Within PET-OMAD-S (machine-learned potential), monoclinic TiZr5N5 (space group No. 12) is found to have a formation energy of -1.81 eV/atom.